DFT results

| crystal | symmetry | system | functional | E_surf [J m⁻²] |
|---|---|---|---|---|
| hexagonal Ta3Se4 (0001) | P63/m | film 8.5 angstroms in thickness | r2SCAN | 1.07 |
| hexagonal GaCo3Mg2 (10-10) | P63/mmc | film 12.6 angstroms in thickness | PBEsol | 1.84 |